With r2SCAN, we obtain for Ti at the Σ5(001) twist GB in fcc Cu (Cu-site substitution, solute areal density 3.13 nm⁻²) (remark: the functionals differ on the solute's moment) a Ti dopant magnetic moment of 0.55 μ_B.